First-principles data

We ran HSE06 on r2SCAN+rVV10 geometries on a stack of MoSe2, WSe2 and MoSe2 (bottom to top) in AbA BcB CaC stacking (sites lettered from the bottom, anions in capitals, strained to a common lattice) (remark: not checked against measurements) and found that its Γ-point valence band edge referenced to the upper vacuum level is -5.420 eV, its contribution of layer 1 from the bottom to the valence band maximum is 14 %, its contribution of layer 2 from the bottom to the valence band maximum is 65 %, its contribution of layer 3 from the bottom to the valence band maximum is 20 %, its E_CBM at K w.r.t. the vacuum above the top surface is -3.899 eV and its proportion of the conduction-band-edge state localised in layer 1 from the bottom is 100 %.
When an isolated Br⁰–Ta⁰ atom pair (energies in the center-of-mass system, collision at zero impact parameter, lowest state found) is calculated with scalar-relativistic LDA (remark: not checked against measurements), the turning-point distance for a collision energy of 300 eV is 0.911 angstrom, the turning-point distance for a collision energy of 1000 eV is 0.675 angstrom and the turning-point distance for a collision energy of 3000 eV is 0.500 angstrom.
We ran transition-state theory on r2SCAN+rVV10 on tricarbonyl(trimethylenemethane)ruthenium adsorbed on a full inhibitor layer of benzotriazole (bound by benzotriazole → C6H4N3* + ½ H2; 5.0 per nm²) on bare TiN(100) (1.78 nm² cell, gas at 10 Pa) (remark: not checked against measurements; with estimated vibrations) and found that its log10 of the equilibrium site occupancy (fraction of sites) by the intact molecule at 250 °C, neglecting reactions is -10.7.
When an O atom (bonded to 2 In and 1 Ga; 2.42 Å from the defect) at interstitial H (charge -1; as a hydroxyl; nearest metals Ga at 2.5 Å, In at 2.6 Å, In at 2.9 Å, Ga at 3.0 Å and In at 3.1 Å) in amorphous In-Ga-O with In:Ga = 3:1 is calculated with LAK on r2SCAN geometries (remark: such values missed their lab check; a learned potential made the glass; metals trap two of the electrons, and in HSE06 such forms are almost never as stable as charge +1), the C_Q (e²qQ/h) of ¹⁷O is 4.20 MHz.
We ran HSE06 ΔSCF on r2SCAN+rVV10 geometries on a C atom (in C4H11O2Si; bonded to 2 H and 2 C) of the adsorbed product of the step O-Si(nPr)(OMe)2* + H2O → O-Si(nPr)(OH)(OMe)* + MeOH (earlier: Si(nPr)(OMe)3 binds at O-H and loses OMe as MeOH) on OH-terminated amorphous SiO2 (4.1 OH nm⁻²) (at a coverage of 0.69/nm²) (remark: its lab check passed, but had no case like this; one small patch, and a learned potential made the glass; the surface is metastable, as it has a lower form; the product may have lower forms) and found that its C 1s XPS binding energy referred to the vacuum level of the surface before adsorption and calibrated to a single measured peak is 290.07 eV.
We ran optB88-vdW//rev-vdW-DF2 on the Cl-transfer step from adsorbed BHCl2 to the Rh(111) surface, BHCl2* → BHCl* + Cl* (remark: not checked against measurements) and found that its ΔE of reaction with adsorbates at infinite separation is -0.29 eV.
We ran RPBE at r2SCAN's lattice on a defect pair of the hydrogen interstitial and a vacant aluminum site in corundum (aluminum oxide) (C1-symmetric defect with net charge -2) and found that its H-O bond distance at the defect site is 0.993 angstrom and its H...O separation between the hydrogen of the defect and the closest acceptor it points towards is 2.09 angstrom.
When the initial uptake of MoCl5 after the inhibitor (dimethylamino)trimethylsilane (100 Pa; a full layer wherever it stays) on W(110) (bare) against a-Si3N4 terminated by NH2 at 4.3 per nm² and NH at 4.3 per nm² (at 10 Pa precursor) is calculated with transition-state theory on optB88-vdW//r2SCAN+rVV10 (no better than guessing on published processes) (remark: r2SCAN+rVV10 missed its lab check on sticking probabilities; first steps on ideal surfaces, not a film's selectivity; one patch of a glass that a learned potential made; the slab has a lower form; this approach missed its lab check on selectivity; uptake on Si3N4 may be too high; uptake on W(110) may be too high), the orders of magnitude by which uptake on W(110) is faster than on Si3N4 at 250 °C is 0.0, the orders of magnitude by which uptake on W(110) is faster than on Si3N4 at 400 °C is 0.0 and the orders of magnitude by which uptake on W(110) is faster than on Si3N4 at 550 °C is 0.4.
When atomic Cu adsorbed on Al-terminated θ-CuAl2(001) precovered with 9.6 Cl per nm² (in-plane cell area 1.46 nm²) is calculated with RPBE//rev-vdW-DF2 (remark: the same calculation in rev-vdW-DF2 missed its lab check on clean surfaces; the surface itself rearranges; the layer rearranges into a lower form than its reference; an adsorbed atom has sunk below the surface; an adsorbed state may be short-lived; may include a further rebuilding of the surface), the formation energy referenced to solid Cu is -0.27 eV and the change in adsorption energy relative to the clean surface (positive = weaker binding) is -0.60 eV.
When the ligand transfer F* + AlCl3 → Cl* + AlFCl2, which hands Cl to a top Zn atom (originally bonded to 4 F and 1 O) on fluorinated (10-10) facet of wurtzite-phase ZnO carrying 11.9 F per square nanometre (surface area of 1.34 nm² per cell) is calculated with RPBE//r2SCAN+rVV10 (remark: not checked against measurements; other bonds change too; the surface is metastable, as it has a lower form), the reaction energy from the separated reactants to the separated products is -0.63 eV, the energy change from the separated reactants to the products as adsorbed, desorption not included is -2.00 eV and the desorption energy (E_des) of the gas-phase product is 1.38 eV.
When the mean line of the regular Si atoms inside the Si in a stack of SiO2/Si(110) structure after nitridation is calculated with HSE06 ΔSCF (remark: one small model of the interface), the Si 2p binding energy relative to the Si valence band maximum, calibrated to one measured line is 99.13 eV.
When a defect pair of the nitrogen interstitial and interstitial carbon in 4H-silicon carbide in P63mc (4H polytype, charge 0, spin 1/2, about C1 symmetry, nucleus: N with 1 C at 1.43 Å and 2 Si at 1.65 to 1.72 Å, part of the defect, 2.22 Å from the atom with the most spin) is calculated with DD-PBE0 on HSE06 geometries (remark: this charge is never the stable one; the sign means little, as η is near 1), the ¹⁴N nuclear quadrupole coupling constant is 2.86 MHz.